Simulation summary

Crystal & System & Theory & Remark & Initial-state Ga 1s core-level shift (CLS) from the mean Ga binding energy in the defect-free film [eV] & ΔE$_{B}$(Ga 1s, initial state) with respect to the same site in the defect-free cell [eV] \\
\hline
a-InGaZnO$_{4}$ model prepared by cooling at 270 K/ps & Ga atom (neighbours O at 1.83, 1.86 and 1.86 Å; H at 1.63 Å; nearest metal Zn at 2.90 Å; 1.63 Å from the defect) at an O vacancy holding one H (charge +1; as H on metal; the missing O was bonded to 2 In, 1 Ga and 1 Zn; nearest metals Ga at 1.8 Å, In at 2.2 Å, In at 2.3 Å, Zn at 2.4 Å and In at 3.6 Å) & DFT (r2SCAN) & not checked against measurements; a learned potential made the glass; without the cell's charged background, about 0.2 eV higher per unit of positive charge; with the core hole its sign may differ & 0.32 & 0.47 \\